{"compound": "Hf5Zr2C3N4", "space_group": "Cm", "system": "Se substituting for N (site 3 of 4), 1 in 12", "method": "TM", "remark": "doubtful: it includes the strain energy of another functional's geometry", "substitution energy [eV]": 3.64}